Calculated properties

When a free-standing 2D crystal of NbS4Se4V3 is calculated with DFT-PBE (remark: doubtful: the cell and its end members may not have kept one structure), the energy of mixing from VSSe and NbSSe as such sheets is 3.096 meV/atom.